Compound, System, Functional, Remark, per-cell infrared absorption intensity for light polarized normal to the surface [km/mol]
"dried a-SiO2 surface (strained, exposed Si, 1.4 free OH nm⁻²)", "band of the O-H stretch of OH bonded to Si (one mode per cell) at the reacting site before the step O-H* + SiMe3(NMe2) → O-SiMe3* + HNMe2, cell covering 1.5 square nanometres", r²SCAN+rVV10, "not checked against measurements; one small patch, and a learned potential made the glass", 5.3